Calculated properties

C13H15NO6 [No. 2]
functional: r2SCAN+rVV10
volume: 9.1 Å³ per atom

Ca2 O7 Pt2 [No. 227]
functional: r2SCAN
volume: 12.1 Å³ per atom

Ga1 Ir2 Sn1 Sr1 [No. 129]
functional: r2SCAN
volume: 20.7 Å³ per atom

ordered Mg2PdGe0.5Si0.5 [No. 187]
functional: r2SCAN
volume: 17.5 Å³ per atom

Hf1 O7 P2 [No. 14]
functional: r2SCAN
volume: 14.8 Å³ per atom

C19H15BINO2 [No. 2]
functional: r2SCAN+rVV10
volume: 10.4 Å³ per atom

In1 Mg1 Zn2 [No. 38]
functional: r2SCAN
volume: 18.9 Å³ per atom

K2Fe2Br7 [P-1]
functional: r2SCAN+U+rVV10
volume: 33.1 Å³ per atom

Ag1 Ga2 In1 [No. 12]
functional: r2SCAN
volume: 20.3 Å³ per atom

Cu4 Pt3 Sc2 [No. 12]
functional: r2SCAN
volume: 14.6 Å³ per atom

Ag1 In2 Sn1 [No. 123]
functional: r2SCAN
volume: 23.6 Å³ per atom

As3 Sn1 Te4 Y8 [No. 166]
functional: r2SCAN+rVV10
volume: 27.4 Å³ per atom